Calculated properties

1. water-solvated In(OH)<sub>2</sub>(H<sub>2</sub>O)-NHIn(OH)<sub>2</sub>(H<sub>2</sub>O), before any attack on the bond shown by the dash, its lowest tautomer has a proton moved: B3LYP-D4/C-PCM In–N distance to the leaving group 2.187 Å
2. two-atom system of uncharged O and Ar in free space, lowest-energy spin-unrestricted solution found: scalar-relativistic r²SCAN ⟨S²⟩ at 2.4 Å 2.01, ⟨S²⟩ at 2.6 Å 2.01, ⟨S²⟩ at 2.8 Å 2.01
3. amorphous indium gallium zinc oxide with an atomic ratio of In:Ga:Zn = 1:2:1, O atom (bonded to 1 In and 2 Ga; 2.64 Å from the defect) at interstitial H (charge +1; as a hydroxyl; nearest metals Ga at 2.4 Å, Ga at 2.4 Å, Zn at 2.4 Å, Ga at 2.7 Å and Zn at 2.9 Å): HSE06 on r²SCAN geometries (remark: such values missed their lab check; a learned potential made the glass) ¹⁷O QCC (C_Q) 7.26 MHz
4. interstitial N at the coincidence interface of tetragonal MoSi2(110) with N-terminated TiN(111), most favourable interstitial site, a single solute atom per 0.71 nm², 4:9 in-plane cell ratio, misoriented by 0.1°, TiN strained 0.9%/0.6%: r2SCAN (remark: not checked against measurements; an idealized interface, with no sites tried inside the TiN) interstitial segregation energy with respect to bulk MoSi<sub>2</sub> (negative if segregation is exothermic) -3.43 eV
5. rutile TiO<sub>2</sub>, (100) film at -3% biaxial strain, space group Pnnm: HSE06 on r²SCAN+rVV10 geometries (remark: not checked against measurements) calculated E<sub>gap</sub> 3.63 eV
6. Sc3Cu4Si4 (Immm), r2SCAN structure, axes a < b < c: HSE06 Fermi velocity averaged over the Fermi surface 7.10 ×10⁵ m/s
7. gas-phase reaction BMe2(nPr) → BHMe2 + propene: transition-state theory on ωB97M-V (remark: not checked against measurements) common logarithm of the unimolecular rate coefficient in the high-pressure limit (s⁻¹), 200 °C -2.8, common logarithm of the unimolecular rate coefficient in the high-pressure limit (s⁻¹), 300 °C -0.1, common logarithm of the unimolecular rate coefficient in the high-pressure limit (s⁻¹), 400 °C 1.8
8. bare α-quartz SiO2(0001), closed by siloxane bridges, recoil ejection of O from the surface, kick 50° from the outward normal at a random open azimuth to the O atom, which has 2 O-Si bonds to the surface and is outermost, 1.44 nm² cell at 0 K: r²SCAN molecular dynamics (remark: not checked against measurements) outward E<sub>kin</sub> of O after escape (estimate for 12.07 eV recoil) 0.36 eV, outward E<sub>kin</sub> of O after escape (estimate for 20.12 eV recoil) 4.66 eV
9. NiAl (Pm-3m), Zn on Al's site: PBEsol + defect scattering theory (remark: not checked against measurements) residual resistivity increase per at.% of defects, dilute limit 0.388 μΩ cm per at.%
10. Σ29 (423)[11-2] symmetric tilt grain boundary in bcc W: PBEsol + SOC + Landauer transport (remark: the same calculation in r2SCAN missed its lab check) ASR (area-specific resistance) 1.63 fΩ m², mean electron reflectivity 56.0 %, areal Landauer conductance 0.3437 ×10¹⁵ S/m²
11. HfSiO<sub>4</sub> (I4<sub>1</sub>/amd), missing Si atom (VSi), net magnetization 1 μB (q = -1), 2 μB (q = -2), metastable geometry for q = -2: HSE06 (remark: one charge is never the lowest (negative U); a lower electronic state was found; such energies were too low in their lab check) vertical emission energy for radiative electron capture at charge state -1 0.09 eV, vertical electron photoionization energy of the defect in charge state -2 2.26 eV, vertical optical emission energy, defect to valence band, charge -2 before capture 4.98 eV, E<sub>abs</sub> for hole photoemission to the valence band from q = -1 (vertical) 7.16 eV
12. unsupported (100) nanosheet comprising 6 cationic layers of antipolar Pbca-ZrO<sub>2</sub>, orientation referred to a 10.1 Å × 5.3 Å × 5.1 Å cell, in-plane strain ε<sub>xx</sub> = ε<sub>yy</sub> = -3%, uncovered faces: r²SCAN+rVV10 (remark: the same calculation in HSE06 missed its lab check; the k-mesh can miss a band edge) IE from the bulk valence band edge (two-face mean) 8.00 eV